Computed values

compound	space group	case	theory	calculated band gap [eV]
AgAl4Cu2	Cmmm, orthorhombic	on the lattice of RhCu2Al4	WC	0.00
SmCr2Si2	I4/mmm	-	PBEsol	0.00
Al3ReSi2Zr3	P-62m, hexagonal	+1% uniaxial strain along [0001]	PBEsol	0.00
MgS2O7 (magnesium pyrosulfate)	P-1, triclinic	-	DD-r2SCANH	10.78
Ag3La4Pd	Pmm2, orthorhombic	+0.75% biaxial strain in the (001) plane	HISS+SOC	0.00
TaPd	P4/nmm	+3% biaxial strain in the (001) plane	LDA+SOC	0.00
GaMoTi4	P4/mcc, tetragonal	-	LDA	0.00
Ag3La4Rh	Pmm2, orthorhombic	-2.25% biaxial strain in the (100) plane	r²SCAN	0.00